Formula  Symmetry  System  Theory  Remark  Result
Tm3Os  Pnma  (010) surface, ending in Tm over TmOs  r²SCAN  -  isotropic surface stress f (tensile positive) 1.5 N/m
monoclinic HfO2  P21/c  Si on Hf's site next to Ta on Hf's site  PBE0  some electrons of Si_Hf–Ta_Hf(-2) may be the host's own; some electrons of Si_Hf–Ta_Hf(-3) may be the host's own  triple acceptor level (2−/3−) above Ev 5.87 eV